Compound, Symmetry, Case, Functional, NH3 adsorption energy (ΔE_ads) at a cationic metal or metalloid center [eV]
mullite-type PrMn2O5, -, (100) facet, r²SCAN+U, -1.07
orthorhombic CaVO3, #62, "(010) facet, on: cation", r²SCAN+U, -0.55
Li2ZrWO6, #146, (10-14) facet, r2SCAN meta-GGA, -1.74
Na3CoO3, P-1, (100) surface, r²SCAN+U, -0.79